DFT results

[r2SCAN+D3(BJ)] BSi2As in I-42d, +1.5% biaxial strain in the (001) plane: strain energy = 5.211 meV atom⁻¹, average in-plane stress (tensile positive) = 3.404 GPa
[MEAM (force field)] D022 VNi3 in I4/mmm, +1.6% [001] uniaxial strain: strain energy = 2.600 meV atom⁻¹, axial stress under uniaxial loading (tensile positive) = 4.556 GPa
[DFT-r2SCAN] K2TaNbO6 in Imm2, +2% equibiaxial strain in (010), other strain components zero: strain energy = 8.339 meV atom⁻¹, average in-plane stress (tensile positive) = 4.668 GPa
[rVV10] Sn3Ge2S10 in P-3m1, -2.4% equibiaxial strain in (0001), other strain components zero: strain energy = 13.31 meV atom⁻¹, average in-plane stress (tensile positive) = -4.213 GPa
[DFT-r2SCAN] antiferrodistortive SrTiO3, +3.6% [110]/[001] shear strain: strain energy = 5.425 meV atom⁻¹, shear component of the stress tensor = 4.185 GPa
[DFT (LDA)] Y2O2BrI in P4mm, +2.25% shear strain between [110] and [001]: strain energy = 0.564 meV atom⁻¹, shear component of the stress tensor = 0.390 GPa
[GFN1-xTB (tight binding)] SnGeSi6 in P-42m, biaxially strained by -1.2% in the (001) plane: strain energy = 2.558 meV atom⁻¹, average in-plane stress (tensile positive) = -1.484 GPa
[DFT-r2SCAN] WN2 in Fd-3m, +2.4% biaxial strain in the (001) plane: strain energy = 9.454 meV atom⁻¹, average in-plane stress (tensile positive) = 2.521 GPa
[optPBE-vdW] Mg2CdZnO4 in P-4m2, -1% [001] uniaxial strain: strain energy = 0.215 meV atom⁻¹, axial stress under uniaxial loading (tensile positive) = -0.450 GPa
[DFT (LDA)] SnSi4Ge2C in Cm, -4.5% equibiaxial strain in (001), other strain components zero: strain energy = 55.61 meV atom⁻¹, average in-plane stress (tensile positive) = -11.83 GPa
[BEEF-vdW] CsKPdCl4 in Pmmm, biaxially strained by -3% in the (001) plane: strain energy = 6.203 meV atom⁻¹, average in-plane stress (tensile positive) = -0.870 GPa
[DFT-PBEsol] Cu2ZnSnSe4 in I-42m, -1.6% uniaxial strain along [110]: strain energy = 1.256 meV atom⁻¹, axial stress under uniaxial loading (tensile positive) = -1.122 GPa
[DFT-PBEsol] Zn2Hg2SeTe3 in P3m1, biaxially strained by -1.6% in the (10-10) plane: strain energy = 3.531 meV atom⁻¹, average in-plane stress (tensile positive) = -1.223 GPa
[DFT-PBEsol] Cu2B2S3Se in C2, biaxially strained by +2% in the (001) plane: strain energy = 7.343 meV atom⁻¹, average in-plane stress (tensile positive) = 4.012 GPa
[r2SCAN+SOC] CaIn2PbBr6 in R3, uniaxial [0001] strain of +3%, laterally clamped: strain energy = 1.774 meV atom⁻¹, axial stress under uniaxial loading (tensile positive) = 0.505 GPa
[DFT-PBEsol] AlPS4 in I-4, biaxially strained by +0.5% in the (001) plane: strain energy = -0.036 meV atom⁻¹, average in-plane stress (tensile positive) = 0.102 GPa
[Tersoff (force field)] Ge2Si in P3m1, biaxially strained by -0.75% in the (0001) plane: strain energy = 1.517 meV atom⁻¹, average in-plane stress (tensile positive) = -1.506 GPa
[MACE-MPA-0 (machine-learned potential)] NaLiCdO2 in P3m1, biaxially strained by -1.5% in the (11-20) plane: strain energy = 2.178 meV atom⁻¹, average in-plane stress (tensile positive) = -1.837 GPa
[PET-OMAD-S (machine-learned potential)] MgLu3O in Pm-3m, biaxially strained by +3% in the (111) plane: strain energy = 17.08 meV atom⁻¹, average in-plane stress (tensile positive) = 4.283 GPa
[DFT-r2SCAN] CsScS2 in P63/mmc, -4.5% [1-100] uniaxial strain: strain energy = 13.24 meV atom⁻¹, axial stress under uniaxial loading (tensile positive) = -3.626 GPa
[r2SCAN+D3(BJ)] MgZn3Se2Te2 in P3m1, -3.6% equibiaxial strain in (0001), other strain components zero: strain energy = 28.15 meV atom⁻¹, average in-plane stress (tensile positive) = -5.161 GPa
[r2SCAN+rVV10] Ca2LaTaO6 in R-3, +1.6% biaxial strain in the (0001) plane: strain energy = 7.008 meV atom⁻¹, average in-plane stress (tensile positive) = 4.825 GPa
[DFT-PBEsol] R-Nb2O5, +5.4% [010]/[001] shear strain: strain energy = 6.491 meV atom⁻¹, shear component of the stress tensor = 2.767 GPa
[DFT-PBEsol] CaZrGeO5 in C2/c, -1.6% biaxial strain in the (001) plane: strain energy = 4.405 meV atom⁻¹, average in-plane stress (tensile positive) = -3.384 GPa
[PET-MAD-S 1.6 (machine-learned potential)] 15R-ZnS, +4.5% equibiaxial strain in (0001), other strain components zero: strain energy = 40.85 meV atom⁻¹, average in-plane stress (tensile positive) = 6.722 GPa
[TM] Ga3AlAs2Sb2 in Pmm2, +1.6% biaxial strain in the (100) plane, other dimensions held: strain energy = 6.989 meV atom⁻¹, average in-plane stress (tensile positive) = 2.622 GPa
[r2SCAN+SOC] FrLuSe2 in R-3m, biaxially strained by -0.8% in the (10-10) plane: strain energy = 1.104 meV atom⁻¹, average in-plane stress (tensile positive) = -0.699 GPa
[r2SCAN+D3(BJ)] YSF in Pnma, biaxially strained by -3% in the (001) plane: strain energy = 14.53 meV atom⁻¹, average in-plane stress (tensile positive) = -4.085 GPa
[GFN1-xTB (tight binding)] Ge3Si in R3m, +2% equibiaxial strain in (0001), other strain components zero: strain energy = 9.546 meV atom⁻¹, average in-plane stress (tensile positive) = 3.030 GPa
[MACE-MPA-0 (machine-learned potential)] Heusler FeCo2Ge in Fm-3m, -0.8% [111] uniaxial strain: strain energy = 0.829 meV atom⁻¹, axial stress under uniaxial loading (tensile positive) = -2.851 GPa
[vdW-DF2] Mo3WO12 in P1, biaxially strained by +3% in the (001) plane: strain energy = 2.794 meV atom⁻¹, average in-plane stress (tensile positive) = 0.673 GPa
[rVV10] PbSnTeSe in P21/m, +3.6% [100]/[010] shear strain: strain energy = 3.655 meV atom⁻¹, shear component of the stress tensor = 0.994 GPa